DFT results

Formula	Symmetry	Case	Functional	Average nearest-neighbor distance [Å]	Vertical distance between the film's topmost and bottommost nuclei [Å]	Separation of the closest pair of atoms [Å]
Ag5Ba3(010) surface	Cmcm	11.6 Å thick layer	DFT-PBEsol	2.992	9.399	2.734
ordered Cd0.4Zn0.6S0.4Se0.6(11-20) surface	R3m	6.0 Å thick layer	DFT-HSE06	2.396	4.719	2.268
ZnLaCa(100) surface	I4mm	9.0 Å thick layer	DFT-r2SCAN	3.110	7.274	3.033
Sc2PAs	P63/mmc	(11-20) surface, 5.6 Å film	DFT-r2SCAN	2.570	4.031	2.527
Nb2TaO6(001) surface	P42/mnm	4.4 Å thick layer	DFT-r2SCAN	1.964	2.710	1.942
CoAuIn3	P3m1	(11-20) surface, 9.0 Å film	DFT-r2SCAN	2.659	7.130	2.553
ordered ZnS0.25Te0.75(100) surface	I-42m	11.8 Å thick layer	DFT-HSE06	2.434	9.462	2.223
ullmannite-type BiIrSe(001) surface	-	9.4 Å thick layer	DFT-HSE06	2.506	8.015	2.366
Al2Ni2Y(100) surface	I4/mmm	7.9 Å thick layer	DFT-r2SCAN	2.469	5.933	2.257
In2GaAl2As5	C2	(100) surface, 4.6 Å film	DFT-r2SCAN	2.569	3.470	2.481
BaPt2GeBi(100) surface	P21/m	9.5 Å thick layer	DFT-r2SCAN	2.674	7.802	2.419
Sn4NiCo(11-20) surface	R-3m	8.7 Å thick layer	DFT-r2SCAN	2.608	6.694	2.539